DFT results

The coherent twin boundary on (111) in CdS (F-43m) (a rotation twin) was studied in r2SCAN meta-GGA (remark: not checked against measurements), where its fault energy per unit area equals -5.8 mJ/m² and its unrelaxed fault energy equals -5.8 mJ/m².